DFT results

Q: What does DFT (PBE) give for thortveitite-type In2Si2O7 (biaxially strained by +1% in the (001) plane) (remark: doubtful)?
A: The hole mass (harmonic mean over directions) is 4.956 m_e.

Q: What does PET-OMAD-S (machine-learned potential) give for Ru4NbTa2Ti (space group Cmmm) (under 4 GPa pressure)?
A: The volume is 14.9 Å³ per atom.

Task: estimate the WC result for TaNb3P4 (space group C2) (+1.5% uniaxial strain along [100]).
Answer: computed band gap 0.00 eV

Task: estimate the DFT-LDA result for GaAs (space group P6_3/mmc).
Answer: density of states within about 0.2 eV of the Fermi level 0.454 states/eV per atom and mean Fermi velocity 8.560 10⁵ m/s

Task: estimate the r2SCAN+D3(BJ)-ATM result for Al2Ga2PAs3 (space group P-4m2) (biaxially strained by +1% in the (001) plane).
Answer: hole mass (harmonic mean over directions) 0.273 m_e

Q: What does AM05 give for Cd2AsI (space group P3m1)?
A: The shear modulus (Hill average) is 7.55 GPa, the Young's modulus (Hill average) is 20.16 GPa, the elastic constant C11 is 58.96 GPa, the elastic constant C12 is 34.10 GPa, the elastic constant C13 is 6.23 GPa and the elastic constant C33 is 17.84 GPa.

Q: What does DFT (PBE) give for ZrAl2SrO6 (space group I-42m)?
A: The computed smallest direct gap is 2.843 eV.

Task: estimate the PBE+D3 result for demicheleite-(Br) (BiSBr) (+3% biaxial strain in (100), no Poisson relaxation).
Answer: energy relative to the unstrained cell 10.20 meV/atom and mean in-plane stress, positive in tension 1.734 GPa